The neutral point defect Vac_Bi in NaBiS₂ [C2/c, monoclinic] was studied in r²SCAN+rVV10 (remark: unsure), where its total magnetic moment difference (cell with one vacancy minus perfect cell) equals 0.00 μ_B.